First-principles data

Co-Ni-Cu compound Co2NiCu [I4/mmm] by PBE → lattice constant a 3.482 Å, lattice constant c 7.366 Å, density 8.927 g/cm³, mean distance to the nearest neighbour 2.462 Å
GeSi2N4 [Cc], (001) biaxial strain, ε = -0.75% by HSE06@PBE → computed smallest direct gap 5.178 eV
IrNi3Si4 (iridium nickel silicide) [Pm] by LDA → density of states within about 0.2 eV of the Fermi level 0.269 states/eV per atom
Na2V2O3S3 [R3], on the lattice of Na2Ta2O3S3 by HSE06 → computed band gap 0.0 eV
cubic double perovskite cesium silver indium bromide by optB88-vdW → shear modulus (Hill average) 10.35 GPa, Young's modulus (Hill average) 27.46 GPa, elastic constant C11 42.46 GPa, elastic constant C12 18.32 GPa, elastic constant C44 9.34 GPa, Poisson's ratio (Hill average) 0.327
NbWSe4 (niobium tungsten selenide) [P-6m2] by PBE+D3(BJ) → volume 20 Å³ per atom
cubic strontium fluoride, +1% biaxial strain in (110), no Poisson relaxation by WC → energy relative to the unstrained cell 1.712 meV/atom, mean in-plane stress, positive in tension 1.697 GPa
NaLuS2 [R-3m], +1.2% shear strain between [1-100] and [11-20] by HSE06@PBE → computed smallest direct gap 4.386 eV
cobalt metasilicate [R-3] by PBE+U → lattice constant a 4.784 Å, lattice constant c 13.94 Å
SiGe [P3m1], (10-10) biaxial strain, ε = +2% by PBEsol → energy relative to the unstrained cell 9.281 meV/atom, mean in-plane stress, positive in tension 3.379 GPa
Sr-Cd compound Sr3Cd [Fm-3m] by PBE+D3 → formation energy 0.0 eV per atom
WMoN2 [P-3m1], +1.6% biaxial strain in the (10-10) plane by MACE-MPA-0 (machine-learned potential) → volume 10 Å³ per atom
Ag3Co [Imm2] by PBEsol → net magnetic moment 0.4 μB per atom
PbCdSSe [P3m1] by PBE+D3(BJ) → computed smallest direct gap 0.322 eV
ZrTiN2I2 [Pmm2] by PET-OMAD-S+D3(BJ) (machine-learned potential) → volume 21 Å³ per atom
rock-salt lead(II) sulfide, -1.5% [001] uniaxial strain by GW (G0W0 from PBE) → computed band gap 0.6 eV [expt.: unstrained PbS (cubic, Fm-3m): band gap 0.41 eV (298 K)]
In4Se3S, freestanding sheet, +1.6% equibiaxial in-plane strain by r²SCAN → mean distance to the nearest neighbour 2.622 Å, height between the outermost atoms 5.305 Å, shortest distance from S to its first shell of neighbours 2.556 Å, longest distance from S to its first shell of neighbours 2.567 Å
GaAlN2 [P3m1], +2% uniaxial strain along [11-20] by SCAN → computed band gap 3.3 eV
CaCu2O2 [I41/amd], -1.6% uniaxial strain along [110] by LDA → energy relative to the unstrained cell 0.694 meV/atom, uniaxial stress, positive in tension -1.155 GPa
orthorhombic chromium monoboride, -1% [010] uniaxial strain by r²SCAN → longest distance from B to its first shell of neighbours 1.768 Å, mean transverse strain 0.226 %
nickel, ferromagnetic (001) sheets with alternating magnetization by PW91 (remark: doubtful: it includes the strain energy of another functional's geometry) → energy relative to the ferromagnetic start 56.72 meV per Ni atom
Co6TiSiGe5 [P6mm], pressurized to 15 GPa by PBEsol → density of states within about 0.4 eV of the Fermi level 0.702 states/eV per atom, spin polarisation near the Fermi level -0.62 %, largest spin moment on one atom 0.192 μB
Ti-Ta-W compound TiTaW2 [Pmmm] by LAK (remark: doubtful: it includes the strain energy of another functional's geometry) → formation energy 0.1 eV per atom
GeSi2O6 [C222], +2.4% biaxial strain in the (001) plane by PBE → energy relative to the unstrained cell 6.087 meV/atom, mean in-plane stress, positive in tension 2.762 GPa
Pt-Cu compound PtCu2 [C2/m], (001) biaxial strain, ε = +1% by PBE → longest distance from Cu to its first shell of neighbours 2.760 Å, strain normal to the (001) plane -0.915 %
wurtzite boron nitride, (10-10) biaxial strain, ε = +0.8% by non-SCC DFTB (tight binding) → computed band gap 8.6 eV [expt.: unstrained BN (phase not stated): band gap 6.4 eV (300 K, indirect)]
Mn-Ni compound MnNi2 [I4/mmm] by MEAM (force field) (remark: not the ground state) → volume 11 Å³ per atom
Re12Co12Al5 [I-43m] by PBE → volume 13 Å³ per atom
TaMoN2 (tantalum molybdenum nitride) [P-6m2], pressurized to 6 GPa by MACE-MPA-0 (machine-learned potential) → volume 10 Å³ per atom
NiAs-type PtSn [P63/mmc] by PBE → formation energy -0.6 eV per atom [expt.: formation enthalpy -117 kJ/mol, or -0.607 eV/atom (NiAs type, 298 K)]
brownmillerite Sr2In2O5 [Ima2] by TPSS → mean electron effective mass 0.30 electron masses
Zr-Rh compound Zr2Rh [I4/mcm], (001) biaxial strain, ε = -0.75% by PBEsol → volume 19 Å³ per atom